Simulation summary

When the initial uptake of dicarbonyl(methylcyclopentadienyl)(nitrosyl)molybdenum after the inhibitor acetylacetone (enol) (100 Pa; a full layer wherever it stays) on bare TiN(100) against amorphous SiO2 terminated by 4.1 OH per nm² (precursor pressure at the surface 10 Pa) is calculated with transition-state theory on rev-vdW-DF2//r2SCAN+rVV10 (no better than guessing on published processes) (remark: this method missed its lab check on sticking probabilities; first steps on ideal surfaces, not a film's selectivity; one patch of a glass that a learned potential made; the limits are for a further step that takes 1 s or no time; the slab has a lower form; this approach missed its lab check on selectivity; uptake on TiN(100) may be too low), the lower end of the estimated range of log10 of the TiN(100) versus SiO2 uptake-rate ratio at 150 °C is -36.1, the lower end of the estimated range of log10 of the TiN(100) versus SiO2 uptake-rate ratio at 250 °C is -29.6, the lower end of the estimated range of log10 of the TiN(100) versus SiO2 uptake-rate ratio at 350 °C is -25.3, the upper limit of lg(R_TiN(100)/R_SiO2) at T = 150 °C is -12.4, the upper limit of lg(R_TiN(100)/R_SiO2) at T = 250 °C is -10.5 and the upper limit of lg(R_TiN(100)/R_SiO2) at T = 350 °C is -9.2.